Simulation summary

Task: estimate the vdW-DF2 result for Fr2Cs2CuBr3 (space group Cmmm).
Answer: energy of mixing from Fr4CuBr3 and Cs4CuBr3 in the Cmmm structure 0.992 meV/atom